Within HSE06 hybrid DFT, a Ti_Hf center in HfO₂ (space group Pca2₁) (charge +1, spin 1/2, about C1 symmetry, nucleus: O with 2 Hf at 2.13 to 2.26 Å, 1 Ti at 2.14 Å and 1 O at 2.29 Å, with the most spin) (remark: a lower, rearranged state exists; the electron may be partly the host's own) is found to have a ¹⁷O principal hyperfine coupling constant (smallest in magnitude) of 33.3 MHz, a principal component of A(¹⁷O) with the second-largest magnitude of 35.6 MHz, a principal component of A(¹⁷O) with the largest absolute value of -245 MHz and a core spin-polarisation contribution to A_iso(¹⁷O) of 80.7 MHz.